Simulation summary

bare Cu(111), RuO4 adsorbed on a full inhibitor layer of 1,2,4-triazole (bound by triazole → C2H2N3* + ½ H2; 5.4 per nm²), 1.48 nm² cell by transition-state theory on r2SCAN+rVV10 (remark: not checked against measurements; it binds more strongly between the inhibitors; with estimated vibrations) -> Arrhenius activation energy Ea,des for desorption of the intact molecule, T = 250 °C 0.37 eV, log10 of the attempt frequency for molecular desorption in s⁻¹ at 250 °C 15.4, 150 °C rate constant for desorption as the intact molecule, as log10(k/s⁻¹) 11.0, 250 °C rate constant for desorption as the intact molecule, as log10(k/s⁻¹) 11.8, 350 °C rate constant for desorption as the intact molecule, as log10(k/s⁻¹) 12.4
a-SiO2 slab with 4.1 surface OH per nm², RuO4 adsorbed on a full inhibitor layer of butanoic acid (bound by nPrCOOH + OH* → C4H7O2* + H2O; 3.4 per nm²), less one molecule per cell,, 1.45 nm² periodic slab model by transition-state theory on optB88-vdW//r2SCAN+rVV10 (remark: not checked against measurements; one patch of a glass that a learned potential made; the slab has a lower form; with estimated vibrations) -> Arrhenius activation energy Ea,des for desorption of the intact molecule, T = 250 °C 0.46 eV, 150 °C rate constant for desorption as the intact molecule, as log10(k/s⁻¹) 9.9, 250 °C rate constant for desorption as the intact molecule, as log10(k/s⁻¹) 10.9, 350 °C rate constant for desorption as the intact molecule, as log10(k/s⁻¹) 11.6
bare Ru(0001) slab, HfCl4 adsorbed on a full inhibitor layer of 1,3-dimethylimidazol-2-ylidene (bound by IMe → C5H7N2* + ½ H2; 3.8 per nm²), 1.57 nm² periodic slab model by transition-state theory on optB88-vdW//r2SCAN+rVV10 (remark: not checked against measurements; with estimated vibrations) -> Arrhenius activation energy Ea,des for desorption of the intact molecule, T = 250 °C 0.52 eV, 150 °C rate constant for desorption as the intact molecule, as log10(k/s⁻¹) 10.3, 250 °C rate constant for desorption as the intact molecule, as log10(k/s⁻¹) 11.5, 350 °C rate constant for desorption as the intact molecule, as log10(k/s⁻¹) 12.3
amorphous Si3N4 with 4.3 NH2 and 4.3 NH per nm², bis(tert-butylimido)bis(dimethylamido)molybdenum adsorbed, 2.33 nm² cell by transition-state theory on optB88-vdW//r2SCAN+rVV10 (remark: not checked against measurements; one patch of a glass that a learned potential made; the slab has a lower form) -> Arrhenius activation energy Ea,des for desorption of the intact molecule, T = 250 °C 1.19 eV, 150 °C rate constant for desorption as the intact molecule, as log10(k/s⁻¹) 4.8, 250 °C rate constant for desorption as the intact molecule, as log10(k/s⁻¹) 7.5, 350 °C rate constant for desorption as the intact molecule, as log10(k/s⁻¹) 9.3, 450 °C rate constant for desorption as the intact molecule, as log10(k/s⁻¹) 10.6
hydroxylated m-ZrO2(-111) surface (4.5 bridging OH/nm²), HfCl4 adsorbed, 1.33 nm² periodic slab model by transition-state theory on ωB97M-V//r2SCAN+rVV10 (remark: not checked against measurements; includes a rearrangement of the surface) -> Arrhenius activation energy Ea,des for desorption of the intact molecule, T = 250 °C 3.60 eV, 150 °C rate constant for desorption as the intact molecule, as log10(k/s⁻¹) -25.6, 250 °C rate constant for desorption as the intact molecule, as log10(k/s⁻¹) -17.3, 350 °C rate constant for desorption as the intact molecule, as log10(k/s⁻¹) -11.8, 450 °C rate constant for desorption as the intact molecule, as log10(k/s⁻¹) -7.8
bare W(110), pentakis(dimethylamido)tantalum adsorbed on a full inhibitor layer of butanethiol (bound by BuSH → C4H9* + S* + ½ H2; 2.7 per nm²), 1.48 nm² cell by transition-state theory on optB88-vdW//r2SCAN+rVV10 (remark: not checked against measurements; with estimated vibrations) -> Arrhenius activation energy Ea,des for desorption of the intact molecule, T = 250 °C 1.05 eV, 150 °C rate constant for desorption as the intact molecule, as log10(k/s⁻¹) 7.1, 250 °C rate constant for desorption as the intact molecule, as log10(k/s⁻¹) 9.5, 350 °C rate constant for desorption as the intact molecule, as log10(k/s⁻¹) 11.1
bare Ge(100) in the p(2×2) buckled-dimer reconstruction, SiH2Cl2 adsorbed, 1.28 nm² periodic slab model by transition-state theory on optB88-vdW//r2SCAN+rVV10 (remark: not checked against measurements) -> Arrhenius activation energy Ea,des for desorption of the intact molecule, T = 250 °C 0.39 eV, 150 °C rate constant for desorption as the intact molecule, as log10(k/s⁻¹) 11.3, 250 °C rate constant for desorption as the intact molecule, as log10(k/s⁻¹) 12.2, 350 °C rate constant for desorption as the intact molecule, as log10(k/s⁻¹) 12.8
amorphous Al2O3 with 7.2 OH per nm², tetrakis(dimethylamido)molybdenum adsorbed, 1.11 nm² cell by transition-state theory on rev-vdW-DF2//r2SCAN+rVV10 (remark: not checked against measurements; a lower, reacted state exists; a structure isn't fully relaxed; one patch of a glass that a learned potential made; the slab has a lower form) -> Arrhenius activation energy Ea,des for desorption of the intact molecule, T = 250 °C 0.98 eV, 150 °C rate constant for desorption as the intact molecule, as log10(k/s⁻¹) 10.1, 250 °C rate constant for desorption as the intact molecule, as log10(k/s⁻¹) 12.4
OH-terminated a-MoO3 (4.1 OH/nm²) as a model for molybdenum native oxide, MoO2Cl2 adsorbed on a full inhibitor layer of 3-hexyne (bound by hexyne + H* → C6H11*; 2.7 per nm²), less one molecule per cell,, 1.46 nm² periodic slab model by transition-state theory on optB88-vdW//r2SCAN+rVV10 (remark: not checked against measurements; one patch of a glass that a learned potential made; with estimated vibrations) -> Arrhenius activation energy Ea,des for desorption of the intact molecule, T = 400 °C 0.74 eV, 250 °C rate constant for desorption as the intact molecule, as log10(k/s⁻¹) 11.0, 400 °C rate constant for desorption as the intact molecule, as log10(k/s⁻¹) 12.6
bare Mo(110) slab, (diisopropylamino)silane adsorbed on a full inhibitor layer of aniline (bound by aniline → C6H6N* + ½ H2; 2.6 per nm²), less one molecule per cell,, 1.54 nm² periodic slab model by transition-state theory on r2SCAN+rVV10 (remark: not checked against measurements; with estimated vibrations) -> Arrhenius activation energy Ea,des for desorption of the intact molecule, T = 250 °C 3.60 eV, log10 of the attempt frequency for molecular desorption in s⁻¹ at 250 °C 18.7, 150 °C rate constant for desorption as the intact molecule, as log10(k/s⁻¹) -24.2, 250 °C rate constant for desorption as the intact molecule, as log10(k/s⁻¹) -15.9, 350 °C rate constant for desorption as the intact molecule, as log10(k/s⁻¹) -10.4
a-Si2N2O with mixed termination (1.7 NH2 + 3.4 OH + 3.4 NH per nm²), B2H6 adsorbed, 1.18 nm² periodic slab model by transition-state theory on optB88-vdW//r2SCAN+rVV10 (remark: not checked against measurements; one patch of a glass that a learned potential made; the slab has a lower form) -> Arrhenius activation energy Ea,des for desorption of the intact molecule, T = 250 °C 0.34 eV, 150 °C rate constant for desorption as the intact molecule, as log10(k/s⁻¹) 10.8, 250 °C rate constant for desorption as the intact molecule, as log10(k/s⁻¹) 11.6, 350 °C rate constant for desorption as the intact molecule, as log10(k/s⁻¹) 12.1, 450 °C rate constant for desorption as the intact molecule, as log10(k/s⁻¹) 12.5
a-HfO2 slab with 6.7 surface OH per nm², trichloro(cyclopentadienyl)hafnium adsorbed on a full inhibitor layer of bis(dimethylamino)dimethylsilane (bound by SiMe2(NMe2)2 + H* → SiC4H12N* + C2H7N; 1.7 per nm²), less one molecule per cell,, 1.19 nm² periodic slab model by transition-state theory on optB88-vdW//r2SCAN+rVV10 (remark: not checked against measurements; one patch of a glass that a learned potential made; with estimated vibrations) -> Arrhenius activation energy Ea,des for desorption of the intact molecule, T = 250 °C 1.23 eV, 150 °C rate constant for desorption as the intact molecule, as log10(k/s⁻¹) 5.1, 250 °C rate constant for desorption as the intact molecule, as log10(k/s⁻¹) 7.9, 350 °C rate constant for desorption as the intact molecule, as log10(k/s⁻¹) 9.8
amorphous Ta2O5 with 4.7 OH per nm², tetrakis(dimethylamido)hafnium adsorbed on a full inhibitor layer of ethanol (bound by EtOH + OH* → C2H5O* + H2O; 4.7 per nm²), 1.27 nm² cell by transition-state theory on optB88-vdW//r2SCAN+rVV10 (remark: not checked against measurements; one patch of a glass that a learned potential made; the slab has a lower form; with estimated vibrations) -> Arrhenius activation energy Ea,des for desorption of the intact molecule, T = 250 °C 1.19 eV, 150 °C rate constant for desorption as the intact molecule, as log10(k/s⁻¹) 9.5, 250 °C rate constant for desorption as the intact molecule, as log10(k/s⁻¹) 12.2
bare TiN(100) surface, dicarbonyl(methylcyclopentadienyl)(nitrosyl)molybdenum adsorbed on a full inhibitor layer of bis(dimethylamino)dimethylsilane (bound by SiMe2(NMe2)2 → SiC4H12N* + C2H6N*; 1.1 per nm²), 1.78 nm² periodic slab model by transition-state theory on r2SCAN+rVV10 (remark: not checked against measurements; it binds more strongly between the inhibitors; with estimated vibrations) -> Arrhenius activation energy Ea,des for desorption of the intact molecule, T = 250 °C 1.47 eV, log10 of the attempt frequency for molecular desorption in s⁻¹ at 250 °C 20.3, 150 °C rate constant for desorption as the intact molecule, as log10(k/s⁻¹) 2.8, 250 °C rate constant for desorption as the intact molecule, as log10(k/s⁻¹) 6.1, 350 °C rate constant for desorption as the intact molecule, as log10(k/s⁻¹) 8.4
clean (001) surface of C54-type TiSi2, HfCl4 adsorbed on a full inhibitor layer of acetylacetone (enol) (bound by Hacac → C5H7O2* + H*; 2.6 per nm²), less one molecule per cell,, 1.57 nm² periodic slab model by transition-state theory on rev-vdW-DF2//r2SCAN+rVV10 (remark: not checked against measurements; the slab has a lower form; with estimated vibrations) -> Arrhenius activation energy Ea,des for desorption of the intact molecule, T = 250 °C 2.68 eV, 150 °C rate constant for desorption as the intact molecule, as log10(k/s⁻¹) -14.4, 250 °C rate constant for desorption as the intact molecule, as log10(k/s⁻¹) -8.2, 350 °C rate constant for desorption as the intact molecule, as log10(k/s⁻¹) -4.1
a-TiO2 slab with 4.1 surface OH per nm², H2O adsorbed on a full inhibitor layer of butanethiol (bound by BuSH + OH* → C4H9S* + H2O; 2.7 per nm²), 1.46 nm² periodic slab model by transition-state theory on ωB97M-V//r2SCAN+rVV10 (remark: r2SCAN+rVV10 missed its lab check on layers' densities and losses; one patch of a glass that a learned potential made) -> Arrhenius activation energy Ea,des for desorption of the intact molecule, T = 250 °C 0.71 eV, 150 °C rate constant for desorption as the intact molecule, as log10(k/s⁻¹) 7.4, 250 °C rate constant for desorption as the intact molecule, as log10(k/s⁻¹) 9.0, 350 °C rate constant for desorption as the intact molecule, as log10(k/s⁻¹) 10.1, 450 °C rate constant for desorption as the intact molecule, as log10(k/s⁻¹) 10.9